When Rh3BSn (space group I4/mcm) is calculated with r²SCAN+SOC, the density of states within about 0.2 eV of the Fermi energy is 0.360 states/eV per atom. When a CaMnRuSi₂(100) slab (space group I4̄m2) (slab thickness = 7.9 Å) is calculated with HSE06 (remark: doubtful: it includes the strain energy of another functional's geometry), the γ_surf is 1.61 J/m2.